DFT results

Crystal	Symmetry	System	Functional	WF [eV]
Hf<sub>3</sub>Zr<sub>2</sub>N<sub>4</sub>	C2/m	(31-2) face	DFT (r2SCAN)	2.69
Hf<sub>2</sub>Hg<sub>2</sub>N	P-3m1	(0001) face	DFT (r2SCAN)	4.65
Th<sub>2</sub>NiN	Cmcm	(001) face, no spin	DFT (LDA)	3.01
Ti2TaO3	P-62m	(10-10) surface	DFT (r2SCAN)	3.74
V<sub>4</sub>Mo<sub>3</sub>Tc	R-3m	(11-23) face	DFT (r2SCAN)	4.15
Ti<sub>5</sub>N<sub>4</sub>	I4/m	(310) face	DFT (PBEsol)	3.11
LuSc2WRu4	R-3m	(11-20) surface	DFT (r2SCAN)	4.08
NaCu<sub>2</sub>Si<sub>2</sub>	I4/mmm	(103) face	DFT (r2SCAN)	3.94
Ta<sub>2</sub>Re<sub>5</sub>GeB<sub>2</sub>	P4/mbm	(110) face	DFT (r2SCAN)	4.60
Sc<sub>2</sub>ZrO	Cmmm	(110) face	DFT (r2SCAN)	3.52
ZrCuGe<sub>2</sub>	P4/nmm	(112) face	DFT (r2SCAN)	4.46
PaGe	Fm-3m	(100) face	DFT (r2SCAN)	3.67